First-principles data

Heusler LiRhGa₂ by r²SCAN (remark: not checked against measurements) -> product ρλ of resistivity and mean free path (constant mean free path) 8.20 ×10⁻¹⁶ Ω m²
the reaction HCl* → Cl* + H* on Cu(111) by RPBE//rev-vdW-DF2 (remark: not checked against measurements) -> reaction energy (each species adsorbed separately) -0.76 eV